compound & space group & system & theory & remark & result \\
\hline
tetragonal Pd5CuAs & P4/mmm & neutral Pd_Cu center, 28-atom cell & PBEsol & - & density of states within about 0.4 eV of the Fermi level 0.649 states/eV per atom \\
trigonal CsCdTlCl6 & P312 & (11-20)-oriented surface, 6.8 Å film & HSE06 & - & theoretical smallest direct gap 3.587 eV \\
cubic ScPdZn4 & F-43m & neutral Sc_Zn center, 24-atom cell, from the pure elements & SG4 & doubtful: it includes the strain energy of another functional's geometry & formation energy 1.06 eV \\
MgSc4PdCu2 & R-3m & (11-20) surface, 7.0 Å film & HSE06 & - & density of states within about 0.2 eV of the Fermi level 0.792 states/eV per atom \\